Calculations on MgCdSeS [Pna21] with r²SCAN yield a heat of formation of -1.17 eV/atom.
Calculations on Ta2Se9 [P-1] with strained cells' stresses (r2SCAN+rVV10) yield an AMSET input longitudinal modulus of 39 GPa.
With r²SCAN, we obtain for a (211) slab of ScZr3O [Pm-3m] a surface energy per unit area of 1.72 J m-2.
Calculations on RbCaBrCl2 [P4mm] with HSE yield a theoretical direct band gap of 6.19 eV and a theoretical SOC-corrected band gap of 5.84 eV.